{"formula": "NaCuTiS3", "sg": "Pnma", "xc": "DFT-r2SCAN", "net spin moment [μ_B/atom]": 0.00}
{"formula": "HfSeS", "sg": "P2₁/m, monoclinic", "xc": "DFT-r2SCAN", "Fröhlich electron–LO-phonon coupling constant α for the conduction band": 1.92, "binding energy of the large electron polaron [meV]": 55.1, "Fröhlich coupling constant for holes": 1.29, "Eb of the large hole polaron [meV]": 36.2, "average LO phonon energy [meV]": 28, "high-frequency dielectric constant ε∞ used in the polaron model": 7.78}